Calculated properties

Within DD-PBE0 on HSE06 geometries, the Si-O pair (Si(Al)–O(i)) in corundum (Al2O3) (charge 0, spin 1/2, about C1 symmetry, nucleus: O with 3 Al at 1.85 to 2.16 Å and 2 O at 1.89 to 2.08 Å, part of the defect and with the most spin) (remark: this charge is never the stable one) is found to have an isotropic ¹⁷O hyperfine coupling a of -78.9 MHz, an axial ¹⁷O hyperfine coupling b (A∥ = a + 2b) of -87.4 MHz, a quadrupole coupling eQVzz/h of ¹⁷O of -7.40 MHz and a net spin on the atom (in its Voronoi cell) of 0.494 electrons.

Within HSE, the Ga-Y pair (Ga(Hf)–Y(Hf)) in HfZrO4 in Pc (polar orthorhombic phase, Hf and Zr in alternate (001) planes, charge -1, spin 1/2, about C1 symmetry, nucleus: O with 1 Ga at 1.95 Å, 1 Zr at 2.27 Å and 1 Y at 2.52 Å, with the most spin) (remark: a lower, rearranged state exists) is found to have an isotropic ¹⁷O hyperfine coupling a of -49.7 MHz, an axial ¹⁷O hyperfine coupling b (A∥ = a + 2b) of -105 MHz, a quadrupole coupling eQVzz/h of ¹⁷O of -10.9 MHz, a field-gradient asymmetry η of 0.61, a net spin on the atom (in its Voronoi cell) of 0.685 electrons and a net s spin on the atom (in its PAW sphere) of 0.011 electrons.

The La-N pair (La(Zr)–N(O)) in baddeleyite (ZrO2) (charge +1, spin 1/2, on the O site with 3 Zr at a mean 2.09 Å, about C1 symmetry, nucleus: O with 3 Zr at 2.08 to 2.12 Å, 2.7 Å from the atom with the most spin) was studied in HSE, where its isotropic ¹⁷O hyperfine coupling a equals -10.1 MHz, its axial ¹⁷O hyperfine coupling b (A∥ = a + 2b) equals -4.75 MHz, its quadrupole coupling eQVzz/h of ¹⁷O equals -1.13 MHz, its field-gradient asymmetry η equals 0.88, its net spin on the atom (in its Voronoi cell) equals 0.027 electrons and its net s spin on the atom (in its PAW sphere) equals 0.001 electrons.

The C-Mg pair (C(O)–Mg(Hf)) in baddeleyite-type HfO2 (charge 0, spin 1, on the O site with 3 Hf at a mean 2.08 Å, about C1 symmetry, nucleus: O with 1 C at 1.33 Å, 1 Mg at 2.15 Å and 2 Hf at 2.18 to 2.73 Å, 1.33 Å from the atom with the most spin) was studied in PBEsol on HSE06 geometries (remark: the ground state is unsure), where its isotropic ¹⁷O hyperfine coupling a equals -4.56 MHz, its axial ¹⁷O hyperfine coupling b (A∥ = a + 2b) equals 12.0 MHz, its quadrupole coupling eQVzz/h of ¹⁷O equals -5.40 MHz and its net spin on the atom (in its Voronoi cell) equals 0.290 electrons.